- La$_6$SbP$_2$Te$_3$ (C2/m, no. 12): r²SCAN+rVV10 width of hyperbolic range 0.00 eV, mean interband ε2 from 800 to 2500 nm 8.3
- Mg3Ag4In (P4/mmm): DFT (r2SCAN) width of hyperbolic range 0.00 eV, mean interband ε2 from 800 to 2500 nm 15
- Mg$_2$CuAl$_3$ (P6$_3$/mmc, no. 194): DFT (r2SCAN) width of hyperbolic range 0.00 eV, mean interband ε2 from 800 to 2500 nm 75
- SrTaO$_3$ (P4/mbm, no. 127): DFT (r2SCAN) width of hyperbolic range 0.00 eV, mean interband ε2 from 800 to 2500 nm 0.20
- Ba$_2$Pd$_{17}$ (R$\bar{3}$m, no. 166): DFT (r2SCAN) width of hyperbolic range 0.00 eV, mean interband ε2 from 800 to 2500 nm 45
- Mg$_8$Ga$_2$Al (Immm, no. 71): DFT (r2SCAN) width of hyperbolic range 0.00 eV, mean interband ε2 from 800 to 2500 nm 44
- DyNiP (P6$_3$/mmc, no. 194): DFT (r2SCAN) width of hyperbolic range 0.00 eV, mean interband ε2 from 800 to 2500 nm 17
- Ni9GaAl2 (P4/mmm): DFT (r2SCAN) width of hyperbolic range 0.00 eV, mean interband ε2 from 800 to 2500 nm 49
- In$_3$Se (R$\bar{3}$m, no. 166): r²SCAN+rVV10 width of hyperbolic range 0.00 eV, mean interband ε2 from 800 to 2500 nm 32
- Ni$_3$Cu$_3$In$_2$ (Pmmm, no. 47): DFT (r2SCAN) width of hyperbolic range 0.00 eV, mean interband ε2 from 800 to 2500 nm 36
- SrIn (I4/mmm, no. 139): DFT (r2SCAN) width of hyperbolic range 0.08 eV, mean interband ε2 from 800 to 2500 nm 31
- La$_3$V$_2$N$_6$ (I4/mmm, no. 139): DFT (r2SCAN) width of hyperbolic range 0.58 eV, mean interband ε2 from 800 to 2500 nm 3.1
- HfZr2Rh (P4/mmm): DFT (r2SCAN) width of hyperbolic range 0.00 eV, mean interband ε2 from 800 to 2500 nm 46
- Mg2Ni2Zn (Immm): DFT (r2SCAN) width of hyperbolic range 0.00 eV, mean interband ε2 from 800 to 2500 nm 28
- Sr$_6$As$_3$O$_2$ (I4/mmm, no. 139): r²SCAN+rVV10 width of hyperbolic range 0.15 eV, mean interband ε2 from 800 to 2500 nm 4.6
- La$_2$Pd$_5$Ga$_4$ (Fmmm, no. 69): DFT (r2SCAN) width of hyperbolic range 0.00 eV, mean interband ε2 from 800 to 2500 nm 42
- Sr$_2$InAl (P4/mmm, no. 123): DFT (r2SCAN) width of hyperbolic range 0.00 eV, mean interband ε2 from 800 to 2500 nm 15
- Sn$_2$TaS$_2$ (P6$_3$/mmc, no. 194): r²SCAN+rVV10 width of hyperbolic range 0.41 eV, mean interband ε2 from 800 to 2500 nm 35
- Ca3Cu3Ga8 (C2/m): DFT (r2SCAN) width of hyperbolic range 0.00 eV, mean interband ε2 from 800 to 2500 nm 51
- Mg$_2$Ag$_3$Al (Cmcm, no. 63): DFT (r2SCAN) width of hyperbolic range 0.00 eV, mean interband ε2 from 800 to 2500 nm 21
- AlZr$_6$N$_4$ (Cmcm, no. 63): DFT (r2SCAN) width of hyperbolic range 0.00 eV, mean interband ε2 from 800 to 2500 nm 38
- UAu$_2$Sn (I4/mmm, no. 139): DFT (r2SCAN) width of hyperbolic range 0.00 eV, mean interband ε2 from 800 to 2500 nm 48
- La2YZn2Ga2 (R-3m): DFT (r2SCAN) width of hyperbolic range 0.00 eV, mean interband ε2 from 800 to 2500 nm 44
- BaCu$_4$S$_4$ (I4/m, no. 87): DFT (r2SCAN) width of hyperbolic range 0.00 eV, mean interband ε2 from 800 to 2500 nm 12